We ran r2SCAN+U on tetragonal Ag1 Cu2 F8 Sr1 (I-4) and found that its mean Bader charge (Ag) is 1.33 e, its mean Bader charge (Sr) is 1.73 e, its mean Bader charge (Cu) is 1.41 e and its mean Bader charge (F) is -0.73 e.
We ran r2SCAN shifted to the HSE06 gap on rhombohedral Na1 S2 Tb1 (R-3m) and found that its refractive index at 589 nm (across c) is 2.36 and its refractive index at 589 nm (along c) is 2.22.
When orthorhombic In1 S1 Y3 (Cmcm) is calculated with r2SCAN+rVV10, the elastic constant (C11) is 114 GPa, the elastic constant (C12) is 54.0 GPa, the elastic constant (C13) is 42.0 GPa, the elastic constant (C22) is 96.9 GPa, the elastic constant (C23) is 46.0 GPa and the elastic constant (C33) is 147 GPa.
We ran r2SCAN+rVV10 shifted to the HSE06 gap on hexagonal Ag1 Rb1 S1 (P6<sub>3</sub>/mmc) and found that its computed onset above band gap is 0.01 eV, its onset of direct absorption at 10 per μm is 2.71 eV, its direct absorption at 589 nm is 6.2 per μm and its efficiency of an ideal solar cell 0.5 μm thick by direct absorption is 32.2 %.
We ran r2SCAN meta-GGA on cubic Hf1 Mo1 Pd1 Zr1 (F-43m) and found that its reflectance (450 nm) is 51 %, its reflectance (550 nm) is 57 %, its reflectance (633 nm) is 60 % and its reflectance (650 nm) is 62 %.
When Tm4Ni13C4 (Cmmm) is calculated with r2SCAN meta-GGA, the interband ε2 (3 eV) is 12 and the interband ε2 (5 eV) is 7.1.
We ran r2SCAN meta-GGA on Mg4NiGa3 (Pmm2) and found that its states at the Fermi level per eV per atom of its element (Ni 3d) is 0.48, its states at the Fermi level per eV per atom of its element (Ga 4s) is 0.051 and its states at the Fermi level per eV per atom of its element (Ga 4p) is 0.43.
When Rb2SnO3 (Cmcm) is calculated with r2SCAN+SOC, the valence spin splitting is 0.00 meV, the valence spin splitting coefficient α is 0.00 eV Å, the conduction spin splitting is 0.00 meV and the conduction spin splitting coefficient α is 0.00 eV Å.
We ran r2SCAN+rVV10 on Ba4InGa (P4/mmm) and found that its net magnetic moment is 0.00 μB/atom.
We ran r2SCAN meta-GGA on Mg4In7Sn (P-1) and found that its absorption of a small sphere in water (400 to 700 nm) is 4.0 μm²/μm³ and its absorption of a small sphere in water (700 to 1350 nm) is 1.2 μm²/μm³.
When tetragonal As1 In1 Pd5 (P4/mmm) is calculated with HSE06 hybrid DFT, the computed band gap is 0.00 eV.
We ran r2SCAN+rVV10 on monoclinic K2 Pa1 Pb1 S4 (P2/m) and found that its electrons per atom (filled shells, K 3p) is 6.0, its band centre from the valence band top (filled shells, K 3p) is -14.71 eV, its electrons per atom (filled shells, Pb 6s) is 1.9, its band centre from the valence band top (filled shells, Pb 6s) is -7.68 eV, its electrons per atom (filled shells, Pb 6p) is 1.5 and its electrons per atom (filled shells, Pa 6d) is 2.3.
We ran r2SCAN+rVV10 on monoclinic Au3 Ba7 Sr1 (Cm) and found that its states at the Fermi level is 0.72 per eV per atom.
We ran r2SCAN meta-GGA on trigonal Ag1 Al2 (P3m1) and found that its resistivity times mean free path along worst axis is 15.5 ×10⁻¹⁶ Ω m².
We ran r2SCAN meta-GGA on ullmannite-type PdSbSe and found that its bulk modulus is 91 GPa.
We ran r2SCAN+rVV10 on orthorhombic Cd1 Cl8 Pb3 (C222) and found that its energy above hull is 94 meV/atom, its cohesive energy is 3.12 eV/atom, its density is 4.36 g/cm³ and its formation energy with spin-orbit coupling is -1.283 eV/atom.
When monoclinic Br4 Li1 Sb1 (P2/m) is calculated with r2SCAN+rVV10, the hole density of states mass is 1.2 m_e, the effective density of valence states at 300 K is 3.4e+19 per cm³ and the distance to the next valence band is 0.73 eV.
We ran r2SCAN meta-GGA on orthorhombic C1 Cu1 K5 O5 (Aem2) and found that its distance to the next valence band is 0.00 eV.
We ran r2SCAN meta-GGA on tetragonal Ba5 Mg3 (P4/mmm) and found that its elastic constant (C11) is 22.4 GPa, its elastic constant (C12) is 8.2 GPa, its elastic constant (C13) is 8.4 GPa, its elastic constant (C33) is 20.0 GPa, its elastic constant (C44) is 10.4 GPa and its elastic constant (C66) is 12.2 GPa.
When monoclinic Al1 Sn3 Sr2 (Cm) is calculated with r2SCAN meta-GGA, the volume is 29.5 Å³/atom.
When cubic ordered Nb<sub>3</sub>In<sub>0.5</sub>Al<sub>0.5</sub> (Pm-3) is calculated with r2SCAN meta-GGA, the plasma frequency is 4.00 eV, the rms Fermi velocity is 2.87 ×10⁵ m/s and the resistivity times mean free path is 9.65 ×10⁻¹⁶ Ω m².
We ran r2SCAN+rVV10 on C13H19NO2 (P-1) and found that its volume is 8.0 Å³/atom.
When orthorhombic Cs1 Nb1 Np1 O6 (Imma) is calculated with r2SCAN meta-GGA, the formation energy is -2.89 eV/atom.
We ran r2SCAN+rVV10 on chalcopyrite CdSnSb<sub>2</sub> and found that its colour CIELAB (L*) is 68, its colour CIELAB (a*) is 1, its colour CIELAB (b*) is -5 and its colour CIELAB (C*) is 5.